We ran r2SCAN on K2Pt(CN)6 (P-31m) and found that its distance between the nearest carbon and nitrogen atoms is 1.16 angstrom, its distance between the nearest platinum and carbon atoms is 2.01 angstrom and its distance between the nearest potassium and nitrogen atoms is 2.85 angstrom. We ran r2SCAN+rVV10 on Sb4Se3S3 (P21/m) and found that its mean atoms-in-molecules (AIM) charge on Sb is 1.15 e, its mean atoms-in-molecules (AIM) charge on Se is -0.66 e and its mean atoms-in-molecules (AIM) charge on S is -0.87 e. When NiZrMg (Cmcm) is calculated with r2SCAN, the elastic stiffness C11 is 143 GPa, the elastic stiffness C12 is 24.3 GPa, the elastic stiffness C13 is 75.7 GPa, the elastic stiffness C22 is 116 GPa, the elastic stiffness C23 is 64.0 GPa and the elastic stiffness C33 is 128 GPa. We ran r2SCAN+rVV10 on Rb2AgCaCl5 (Cmc21) and found that its electron density-of-states effective mass is 0.49 m_e, its effective density of states in the conduction band at room temperature is 8.5e+18 per cm³, its energy separation to the next conduction band is 0.65 eV, its hole effective mass is 3.6 m_e, its density of states effective mass of holes is 4.4 m_e and its Nv at room temperature is 2.4e+20 per cm³. We ran r2SCAN on Sn3Pt4Sr2Ge (P-4m2) and found that its Sr 4d partial density of states at the Fermi level per eV per Sr atom is 0.39, its Pt 5d partial density of states at the Fermi level per eV per Pt atom is 0.28, its Sn 5s partial density of states at the Fermi level per eV per Sn atom is 0.053, its Sn 5p partial density of states at the Fermi level per eV per Sn atom is 0.46, its Ge 4s partial density of states at the Fermi level per eV per Ge atom is 0.060 and its Ge 4p partial density of states at the Fermi level per eV per Ge atom is 0.38. When AlPd3Sr2Si4 (P-4m2) is calculated with r2SCAN, the 4d orbital population per Pd atom (occupied states) is 9.3, the occupied Pd 4d band center relative to the Fermi level is -3.90 eV, the 3p orbital population per Al atom (occupied states) is 2.2, the occupied Al 3p band center relative to the Fermi level is -4.08 eV, the 3p orbital population per Si atom (occupied states) is 3.1 and the occupied Si 3p band center relative to the Fermi level is -3.08 eV. When Np3NiRb2O12 (C2/m) is calculated with r2SCAN+U, the distance between the nearest neptunium and oxygen atoms is 1.86 angstrom, the distance between the nearest nickel and oxygen atoms is 2.02 angstrom and the distance between the nearest rubidium and oxygen atoms is 3.22 angstrom. When ReZnSr2O6 (P21/c) is calculated with r2SCAN, the band gap pressure coefficient is 4.0 meV/GPa, the theoretical derivative of the band gap with respect to ln V is -0.59 eV, the theoretical direct band gap deformation potential ∂Eg,dir/∂ln V is -0.53 eV, the logarithmic volume derivative of the magnetic moment is 0.66 and the bulk modulus is 147 GPa. We ran r2SCAN on Pd5CuAg2 (I4/mmm) and found that its 4d orbital population per Pd atom (occupied states) is 9.4, its occupied Pd 4d band center relative to the Fermi level is -2.14 eV, its 3d orbital population per Cu atom (occupied states) is 9.8, its occupied Cu 3d band center relative to the Fermi level is -1.78 eV, its 4d orbital population per Ag atom (occupied states) is 9.8 and its occupied Ag 4d band center relative to the Fermi level is -4.21 eV. We ran r2SCAN on TcGd6O12 (R-3) and found that its electron density-of-states effective mass is 5.9 m_e, its effective density of states in the conduction band at room temperature is 3.6e+20 per cm³, its energy offset of the next same-spin conduction band is 0.00 eV, its energy separation to the opposite-spin conduction band minimum is 0.40 eV, its hole effective mass is 8.8 m_e and its density of states effective mass of holes is 12 m_e. We ran r2SCAN on NbSr2BaO5 (Immm) and found that its enthalpy of formation is -2.99 eV/atom. When FeNbP2 (Pnma) is calculated with r2SCAN, the V/N is 13.9 A^3/atom. When Rh4Ni2Sc2B (I4/mmm) is calculated with r2SCAN, the shear modulus is 85.1 GPa, the E is 223 GPa, the Poisson ratio (ν) is 0.31, the density ρ is 8.71 g cm⁻³, the bulk modulus is 198 GPa and the universal anisotropy index A^U is 0.14. We ran r2SCAN on Cu5Ca2Si3 (Ibam) and found that its L* is 83, its a* coordinate in CIELAB color space is -2, its b* value is 18 and its C* value in CIELAB color space is 18. When ZnCaGe2N4 (I-4) is calculated with r2SCAN, the average electron effective mass is 0.22 m_e. When YTe2Se (Cmcm) is calculated with r2SCAN+rVV10, the DOS at EF with SOC is 0.16 per eV per atom.